Simulation summary

Q: What does DFT (r2SCAN) give for an O atom (bonded to 2 In and 1 Zn; 3.36 Å from the defect) at an O vacancy (charge 0; the missing O was bonded to 1 In, 1 Ga and 2 Zn; nearest metals Zn at 1.8 Å, Ga at 1.9 Å, In at 2.0 Å, Zn at 2.5 Å and Zn at 3.7 Å) in amorphous InGaZnO4 (cooled at 270 K/ps) (remark: not checked against measurements; a learned potential made the glass; with the core hole its sign may differ)?
A: The initial-state O 1s binding energy relative to the average for oxygen in the defect-free film is 0.24 eV and the initial-state chemical shift of the O 1s XPS binding energy from the same atom's defect-free value is 0.16 eV.